DFT results

We ran DFT-r2SCAN on AsRhZr (No. 216) and found that its total magnetic moment per atom is 0.0 Bohr magnetons per atom.
We ran DFT-r2SCAN on YOsGa (Pnma) and found that its density is 10.16 g/cm3, its cohesive energy E_c is 5.45 eV/atom and its electronic DOS g(E_F) is 0.67 per eV per atom.
When Cd2Lu2O5 (No. 63) is calculated with DFT-HSE06, the total magnetic moment per atom is 0.0 Bohr magnetons per atom.
We ran DFT-r2SCAN on P5Pa4Th (No. 87) and found that its density is 9.57 g/cm3, its decomposition energy ΔE_d (compound minus competing phases) is 17 meV atom⁻¹, its cohesive energy E_c is 6.34 eV/atom and its electronic DOS g(E_F) is 0.91 per eV per atom.
When CuHgSeTeTl (No. 62) is calculated with DFT-HSE06, the calculated E_g^dir is 0.59 eV.
When lithium metasilicate (Li2SiO3) (No. 12) is calculated with DFT-r2SCAN, the E_f is -2.7 eV/atom. In the lab, Li2SiO3 (Cmc21) shows a formation enthalpy of -1648.1 kJ/mol (298 K).
We ran DFT-r2SCAN on ThOs2O6 (P21/m) and found that its maximum atomic magnetic moment μ_max is 0.38 μ_B, its saturation magnetisation μ_0M_s is 0.00 T and its energy of the lowest non-ferromagnetic order relative to the ferromagnetic state is -12 meV per magnetic atom.
We ran G0W0@HSE06 on Ge2S3Se (No. 5) (start: HSE06) and found that its lowest direct QP gap from one-shot GW starting from HSE06 is 4.15 eV and its E_g^dir − E_g (HSE06+G0W0) is 0.12 eV.
We ran DFT-r2SCAN on CaFe3O6 (C2/m) (remark: the magnetic order is undecided) and found that its total magnetic moment per atom is 0.4 Bohr magnetons per atom.
When F3Rb (No. 166) is calculated with DFT-HSE06, the calculated E_g^dir is 4.44 eV.
When w-aluminum nitride is calculated with DD-r2SCANH, the calculated energy band gap is 6.7 eV. In experiments on it, the band gap is 6.2 eV (2H, direct).
When Gd2O2Se (P-3m1) is calculated with DFT-HSE06, the maximum atomic magnetic moment μ_max is 6.88 μ_B, the saturation magnetisation μ_0M_s is 0.00 T and the energy of the lowest non-ferromagnetic order relative to the ferromagnetic state is -3 meV per magnetic atom.